DFT results

crystal; space group; system; measured; functional; result
C54 TiGe2; -; (131) face; -; r2SCAN; adsorption energy of O by r2SCAN -1.209 eV
orthorhombic Sr2Si; -; -; -; HSE06; "calculated least direct gap 0.79 eV; calculated band gap with spin-orbit coupling 0.79 eV"
Ti4N; C2/m; (001) surface, slab: large; -; r2SCAN; adsorption energy of F by r2SCAN -3.041 eV
CuHgInTe3; Cm, No. 8; -; -; r2SCAN; volume 32.0 Å³ per atom
hcp Hf; -; (10-13) face; Hf (P63/mmc): work function = 3.53 eV (thermal work function, thermionic); r2SCAN; work function 3.48 eV
Ti3N; R-3c; -; -; LDA; bulk modulus 177 GPa
Tl2(IO3)3; P-1, No. 2; -; -; r2SCAN; "shear modulus 16 GPa; Young's modulus 40 GPa"
SrRh2As2; I4/mmm, No. 139; (001) face; -; r2SCAN; surface energy 0.67 J/m²